First-principles data

Compound  Symmetry  Case  Functional  Remark  Result
bare Ta(110) surface  -  Cl atom (bonded to 3 Ta of the surface; one of 2 alike) of reacted BCl3 (split into BCl (on Ta) and 2 × Cl (on Ta)), coverage 0.81 × 10¹⁴ cm⁻²  PBEsol ΔSCF on r2SCAN+rVV10 geometries  its lab check passed, but had no case like this; other products may be lower  core-level Cl 2p3/2 binding energy (from the Fermi level, calibrated to one measured line) 199.67 eV
alpha-Al2O3  R-3c  Zn on Al's site, net spin 1 μB at charge 0 and 0 μB at charge -1  r2SCAN  such values missed their lab check  effective phonon energy (charge 0, along the 0/-1 configuration coordinate) 45 meV; relaxation energy (charge -1, from the geometry of charge 0) 0.79 eV; Huang Rhys factor (charge -1, from the geometry of charge 0) 11; effective phonon energy (charge -1, along the 0/-1 configuration coordinate) 51 meV; emission width at 0 K (electron capture at charge 0) 0.60 eV
IrO₂  P4₂/mnm, #136  Feᵢ center  r2SCAN  not checked against measurements  solution energy (against bulk Fe) 1.63 eV
adsorbate-free buckled-dimer Ge(100)-p(2×2) surface  -  one impact of a neutral 50 eV Ar atom, normally incident, offset 0.1 Å from the centre of the widest interatomic gap at the top, straight-line path 1.88 Å from one Ge 1.6 Å below the top and 0.26 Å from a second Ge 3.0 Å below the top, Ts = 0 K, depth positive into the host from its highest atom, negative above  r2SCAN molecular dynamics  one trajectory, not a mean  depth of the projectile (at 0.8 fs) -2.22 Å; depth of the projectile (at 5 fs) -1.57 Å; depth of the projectile (at 9.2 fs) -0.92 Å; depth of the projectile (at 13.4 fs) -0.27 Å; depth of the projectile (at 17.7 fs) 0.38 Å; depth of the projectile (at 22.1 fs) 1.02 Å
solid Cu4(C6H6F9O3P)4(O2CCF3)4 (C6H6F9O3P has SMILES FC(F)(F)COP(OCC(F)(F)F)OCC(F)(F)F)  -  molecular crystal, space group C2/c, 2 formula units per primitive cell, an ordered model of a disordered crystal  rev-vdW-DF2  -  mean Cu-O bond length 2.075 Å; mean Cu-P bond length 2.108 Å; shortest intermolecular F-H contact 2.46 Å; shortest intermolecular O-H contact 2.58 Å; shortest intermolecular F-F contact 2.87 Å
OOH on PF₃-precovered Rh(111) (3.0 PF₃/nm²)  -  lateral cell area: 1.01 nm²  r2SCAN+rVV10//rev-vdW-DF2  the same calculation in rev-vdW-DF2 missed its lab check on clean surfaces; an adsorbed state may be short-lived; a bond is so stretched that an adsorbate may be little more than its pieces; includes a transfer of charge that depends on the cell, and is probably overstated; the slab's lower magnetic state isn't used  change in adsorption energy from the clean surface (positive if weaker) -0.08 eV
w-Zn₀.₆₇Mg₀.₃₃O:Be with Be at 4.17% of cation sites  -  fully relaxed, one Zn₃₀Mg₁₆Be₂O₄₈ SQS, lowest unconstrained polarization switching pathway found for 48 f.u.  HSE06 on r2SCAN+rVV10 geometries  not checked against measurements  switching barrier 47.1 meV per formula unit
GeH(SiH₃)(OH)–SiH₃ + H₃O⁺(aq) (Ge–Si acid hydrolysis, SiGe cluster model)  -  direct mechanism with no adduct intermediate, 3 additional explicit waters, etchant concentration 1 mol/L  r2SCAN-D4/SMD//B3LYP-D4  this method missed its lab check; a structure keeps a stray imaginary mode; probably too high, as the hydronium must stay beside the bond; ωB97M-V's barriers for Ge and SiGe are far above those from measured etch rates  Gibbs energy barrier at 25 °C (largest rise from the reactants or any minimum reached first) 177.8 kJ/mol; log10 of the Eyring rate per bond in s⁻¹ (25 °C, 1 mol/L of etchant) -18.4
gaseous BH(OMe)2  -  name: dimethoxyborane  binary-encounter-Bethe (BEB) theory on G0W0 levels//ωB97X-D3(BJ)  not checked against measurements  total electron-impact ionization cross section at 100 eV 11.2 Å²; total electron-impact ionization cross section at 200 eV 9.23 Å²; total electron-impact ionization cross section at 500 eV 5.57 Å²; total electron-impact ionization cross section at 1000 eV 3.42 Å²
argutite (GeO₂)  -  Ru_Ge center  DD-RSH-CAM  -  distance from the Ru atom to its nearest neighbour, O (charge -1) 1.99 Å; displacement of the Ru atom from the lattice site (charge -1) 0.00 Å
amorphous indium gallium zinc oxide with an atomic ratio of In:Ga:Zn = 3:1:2  -  In atom (bonded to 6 O; 3.44 Å from the defect) at interstitial H (charge +1; as a hydroxyl; nearest metals Ga at 2.3 Å, In at 2.7 Å, In at 2.7 Å, In at 2.9 Å and In at 2.9 Å)  HSE06 on r2SCAN geometries  such values missed their lab check, which had only other elements; a learned potential made the glass; includes a lasting rearrangement of the glass  quadrupole coupling C_Q of ¹¹⁵In -195 MHz
interstitial hydrogen in amorphous indium silicon oxide (In:Si = 14:1)  -  152-atom cell, configuration 1  HSE06  a learned potential made the glass; the activation energy is too high, to judge by measurements on In-Ga-Zn oxides  long-range migration barrier from the deepest site (charge +1) 1.28 eV
MoSi₂  I4/mmm, #139  vacancy-mediated migration of Fe, occupying the Mo lattice site, associated with a missing Mo atom  optB86b-vdW on r2SCAN geometries  not checked against measurements; an upper bound; activation energies built on it missed their lab check  migration barrier (within the (001) plane) 5.76 eV; upper bound on the migration barrier (in all three dimensions) 6.78 eV; top of the highest hop in which the guest moves (above the lowest guest-vacancy pair) 4.04 eV
InAlP2  P-4m2  Zn on In's site  HSE06  -  distance from the Zn atom to its nearest neighbour, P (charge 0) 2.38 Å; displacement of the Zn atom from the lattice site (charge 0) 0.07 Å; distance from the Zn atom to its nearest neighbour, P (charge -1) 2.41 Å; displacement of the Zn atom from the lattice site (charge -1) 0.01 Å
post-reaction complex of the ligand exchange WHCl₅ + AlH₃ → WH₂Cl₄ + AlH₂Cl in the gas phase  -  multiplicity = 1  r2SCAN-D4//ωB97X-D3(BJ)  not checked against measurements  enthalpy at 298 K relative to the separated reactants -200.2 kJ/mol
cubic Y2O3  Ia-3  N on O's site next to Si on Y's site, charge +3, spin 1/2, on the Y site with 6 O at a mean 2.28 Å, about C1 symmetry, nucleus: Y with 6 O at 2.18 to 2.47 Å, 3.37 Å from the atom with the most spin  HSE06  the isotropic part lacks core polarization  principal ⁸⁹Y hyperfine value (smallest in size) -5.03 MHz; principal ⁸⁹Y hyperfine value (middle in size) -5.09 MHz; principal ⁸⁹Y hyperfine value (largest in size) -7.63 MHz
h-BN-like BeO with 41.7% Mg substitution on the cation sublattice, layers constrained to be planar  -  fully relaxed Be₂₈Mg₂₀O₄₈ supercell, one special quasi-random structure  HSE06 on r2SCAN+rVV10 geometries  this method missed its lab check  calculated band gap (counting any defect levels) 5.9 eV
Pd₂Si  P6̄2m, #189  vacancy-mediated migration of Au, occupying the Pd lattice site, associated with a missing Pd atom  PBEsol on r2SCAN geometries  the same calculation in r2SCAN missed its lab check  activation energy of diffusion at a fixed vacancy concentration 1.08 eV
Co migration along the Σ5 (210)[001] symmetric tilt grain boundary in fcc Ir  -  -  r2SCAN  this method missed its lab check  migration barrier of the pair of substitutional Co and a vacancy on Ir sites (along [001]) 1.59 eV; migration barrier of the pair of substitutional Co and a vacancy on Ir sites (along [1-20]) 1.85 eV; migration barrier of the Co interstitial or interstitialcy (along [001]) 1.78 eV; migration barrier of the Co interstitial or interstitialcy (along [1-20]) 2.29 eV
amorphous indium gallium zinc oxide with an atomic ratio of In:Ga:Zn = 4:1:1  -  In atom (neighbours O at 2.10, 2.14, 2.32, 2.33 and 2.44 Å; H at 1.85 Å; nearest metal In at 3.15 Å; 1.85 Å from the defect) at an O vacancy holding one H (charge +1; as H on metal; the missing O was bonded to 3 In; nearest metals In at 2.1 Å, In at 2.3 Å, In at 2.5 Å, In at 3.1 Å and In at 3.2 Å)  HSE06 ΔSCF on r2SCAN geometries  not checked against measurements; a learned potential made the glass; without the cell's charged background, about 0.2 eV higher per unit of positive charge  core-level In 3d binding-energy shift (relative to its element's mean in the defect-free film) 0.30 eV
indium zinc oxide (amorphous, 1 In per 5 Zn)  -  Zn atom (bonded to 4 O; to 5 O without the defect; 3.19 Å from the defect) at interstitial H (charge -1; as a hydroxyl; nearest metals Zn at 2.4 Å, Zn at 2.4 Å, Zn at 2.5 Å, Zn at 2.6 Å and Zn at 2.6 Å)  r2SCAN  not checked against measurements; a learned potential made the glass; it may ionize in a larger cell; metals trap two of the electrons, and in HSE06 such forms are almost never as stable as charge +1; includes a lasting rearrangement of the glass; without the cell's charged background, about 0.2 eV higher per unit of positive charge; with the core hole its sign may differ  initial-state Zn 1s binding-energy shift (relative to its element's mean in the defect-free film) 0.11 eV; initial-state Zn 1s binding-energy shift (relative to the same atom without the defect) 0.14 eV
Zr(C₂H₅)F₃(ads) → Zr(C₂H₄)F₃(ads) + H(ads) on Al-terminated D023-ZrAl₃(110)  -  -  RPBE//rev-vdW-DF2  the barrier may be too low, as DFT didn't follow the whole path  activation barrier from the adsorbed reactant 0.46 eV
an O vacancy with added H near the interface of orthorhombic Hf0.5Zr0.5O2(100) on amorphous SiO2  -  3.0 Å into the orthorhombic Hf0.5Zr0.5O2 from interface 1  r2SCAN  one site in one model; not checked against measurements  binding energy (positive if bound) relative to a free H atom (charge +1 before and after) 3.68 eV; binding energy (positive if bound) relative to a free H atom (charge 0 before and after) 2.95 eV
the gas-phase dissociative ionization e⁻ + Sc(NEtMe)2(OH) → Sc(NEtMe)2⁺ (rearranged) + OH + 2 e⁻  -  -  ωB97M-V//ωB97X-D3(BJ)  not checked against measurements  thermochemical threshold energy at 0 K 10.38 eV
TiAl₃  I4/mmm, #139  interstitial Ar (Arᵢ) diffusion, Ar sits on an Al site and kicks that Al out at equilibrium, highest saddle for migration in the (001) plane, coordination 4 Al, 2 Ti, off-site Al host atoms  r2SCAN  -  shortest Ar-Al distance 2.27 Å; shortest Ar-Ti distance 2.53 Å; distance of Ar from the nearest ideal Al site (a vacated one) 1.35 Å; length of Ar's hop 2.26 Å
zinc-blende GaAs  F-43m  S on As's site next to a vacancy of Ga, net spin 1 μB at charge -1 and 0 μB at charge -2  DD-r2SCAN  such barriers missed their lab check, and real ones can be far lower  classical capture barrier from the configuration-coordinate curves (electron capture at charge -1) 0.63 eV; Marcus capture barrier (electron capture at charge -1) 0.89 eV; Marcus capture barrier (hole capture at charge -2) 0.26 eV
CaNiIn₄  Cmcm, #63  -  PBEsol  not checked against measurements  ballistic conductance per area (across the (111) plane) 0.534 ×10¹⁵ S/m²; ballistic conductance per area (mean over all planes) 0.482 ×10¹⁵ S/m²
CoSi  P2₁3, #198  Nᵢ center, lowest-energy site, N coordinated by 2 Si and 3 Co, N from NH₃ with H₂ as by-product  r2SCAN  not checked against measurements  solution energy (without zero-point energy) 3.91 eV; solution energy (with zero-point energy) 3.51 eV
monoclinic HfO2  P21/c  S on O's site next to Sc on Hf's site, charge +1, on the O site with 3 Hf at 2.04 to 2.14 Å  r2SCAN  such values missed their lab check  initial-state O 1s binding-energy shift from the perfect crystal (one atom 1.9 Å from the defect's centre) 2.35 eV; initial-state O 1s binding-energy shift from the perfect crystal (one atom 2.3 Å from the defect's centre) 0.22 eV; initial-state O 1s binding-energy shift from the perfect crystal (one atom 2.4 Å from the defect's centre) 0.03 eV; initial-state O 1s binding-energy shift from the perfect crystal (one atom 2.6 Å from the defect's centre) -0.05 eV; initial-state O 1s binding-energy shift from the perfect crystal (one atom 3.2 Å from the defect's centre) 0.30 eV; initial-state O 1s binding-energy shift from the perfect crystal (one atom 3.3 Å from the defect's centre, the 3rd highest in value of 3 sorts there) 0.12 eV
dried a-SiO₂ slab with a free OH coverage of 1.4 nm⁻² and strained Si exposed at the surface  -  N atom (bonded to 2 C and Ta, and to Si of the surface; one of 2 alike) of intact adsorbed Ta(NMe2)5, coverage 0.69 × 10¹⁴ cm⁻²  r2SCAN on r2SCAN+rVV10 geometries  one small patch, and a learned potential made the glass; the surface is metastable, as it has a lower form; at best metastable, as a reacted form is lower  Bader charge of N (ground state) -1.38 e; Bader charge of N (with the core hole, counting its charge) -1.26 e; adsorbate's gain of Bader electrons with the core hole (which overstates the charge transfer) 0.13; range of the initial-state N 1s shifts over the like atoms (highest less lowest) 0.08 eV
(100) surface of Si₀.₅Ge₀.₅, reconstructed p(2×2) with buckled dimers and initially bare, after adsorbing 6.5 H per square nanometre  -  removal of one surface atom as SiH4(g), A = 1.23 nm² per surface cell  r2SCAN+rVV10  not checked against measurements; an upper bound; one random arrangement of the alloy  removal energy (at the easiest site found, with any ligands taken from the surface) 4.23 eV
insertion SiCl(CH₃)₃(g) + SiF₂(g) → CH₃SiCl(CH₃)SiF₂CH₃(g)  -  -  transition-state theory with Eckart tunneling on CCSD(T)//ωB97X-D3(BJ)  the same calculation in ωB97M-V missed its lab check on rates; may be far slower at low pressure  log10 of the rate constant in cm³ molecule⁻¹ s⁻¹ (100 °C, high-pressure limit) -36.6; log10 of the rate constant in cm³ molecule⁻¹ s⁻¹ (200 °C, high-pressure limit) -32.0; log10 of the rate constant in cm³ molecule⁻¹ s⁻¹ (300 °C, high-pressure limit) -29.0; log10 of the rate constant in cm³ molecule⁻¹ s⁻¹ (400 °C, high-pressure limit) -26.8